First-principles data

Se(OH)2⁺ formation from gas-phase SeO(OH)2 (e⁻ + SeO(OH)2 → Se(OH)2⁺ + O + 2e⁻) by ωB97M-V//ωB97X-D3(BJ) (remark: not checked against measurements) → thermochemical onset at 0 K 12.78 eV
gas-phase dissociative electron attachment e⁻ + SnMe3Br → SnMe3⁻ + Br by B2GP-PLYP-D3(BJ)//ωB97X-D3(BJ) (remark: not checked against measurements) → thermochemical onset at 0 K 2.15 eV
gas-phase electron-impact dissociative ionization PHF + e⁻ → F⁺ + PH + 2e⁻ by ωB97M-V//ωB97X-D3(BJ) (remark: not checked against measurements) → thermochemical onset at 0 K 22.20 eV
gas-phase ion-pair formation e⁻ + LaCl2(SMe) → LaCl(SMe)⁺ + Cl⁻ + e⁻ by PBE0-D3(BJ)//ωB97X-D3(BJ) (remark: not checked against measurements) → thermochemical onset at 0 K 7.27 eV
the gas-phase ion-pair formation e⁻ + GaMe2(vinyl) → GaMe2⁺ + C2H3⁻ + e⁻ by CCSD(T)//ωB97X-D3(BJ) (remark: not checked against measurements) → thermochemical onset at 0 K 8.97 eV
gas-phase ion-pair formation e⁻ + Se(NH2)(NEtMe) → Se(NEtMe)⁺ + NH2⁻ + e⁻ by ωB97M-V//ωB97X-D3(BJ) (remark: not checked against measurements) → thermochemical onset at 0 K 9.16 eV
gas-phase dissociative electron attachment e⁻ + SiMe3(NH2) → SiMe3 + NH2⁻ by r²SCAN-D4//ωB97X-D3(BJ) (remark: not checked against measurements) → thermochemical onset at 0 K 3.81 eV
gas-phase ion-pair formation e⁻ + BMeCl2 → BCl2⁺ + CH3⁻ + e⁻ by CCSD(T)//ωB97X-D3(BJ) (remark: not checked against measurements) → thermochemical onset at 0 K 11.78 eV
CClBrI⁺ formation from gas-phase CClBr2I (e⁻ + CClBr2I → CClBrI⁺ + Br + 2e⁻) by CCSD(T)//ωB97X-D3(BJ) → thermochemical onset at 0 K 9.97 eV
H⁻ formation from gaseous SiH3(NCO) by electron-induced ion-pair dissociation, leaving SiH2(NCO)⁺ by CCSD(T)//ωB97X-D3(BJ) (remark: not checked against measurements) → thermochemical onset at 0 K 10.77 eV
the gas-phase dissociative ionization e⁻ + MoOCl(OEt) → MoO(OEt)⁺ + Cl + 2 e⁻ by CCSD(T)//ωB97X-D3(BJ) (remark: not checked against measurements; some of this molecule's thresholds have a large triples correction) → thermochemical onset at 0 K 11.91 eV
gas-phase ion-pair formation e⁻ + TeH(tBu) → TeH⁻ + tBu⁺ + e⁻ by CCSD(T)//ωB97X-D3(BJ) (remark: not checked against measurements) → thermochemical onset at 0 K 6.83 eV
gas-phase dissociative ionization e⁻ + SnCpMe3 → SnMe3⁺ + Cp + 2 e⁻ by PBE0-D3(BJ)//ωB97X-D3(BJ) (remark: not checked against measurements) → thermochemical onset at 0 K 8.69 eV
dissociative attachment process e + InH3(C2H4) → H + InH2(C2H4)⁻ in the gas phase by PBE0-D3(BJ)//ωB97X-D3(BJ) (remark: not checked against measurements) → thermochemical onset at 0 K 1.80 eV
OH⁺ + BF + 2e⁻ fragmentation channel of gas-phase BF(OH) under electron impact by ωB97M-V//ωB97X-D3(BJ) (remark: not checked against measurements) → thermochemical onset at 0 K 16.89 eV
gas-phase electron-impact dissociative ionization PtCl2(CO)2 + e⁻ → Cl⁺ + PtCl(CO)2 + 2e⁻ by PBE0-D3(BJ)//ωB97X-D3(BJ) (remark: not checked against measurements) → thermochemical onset at 0 K 16.30 eV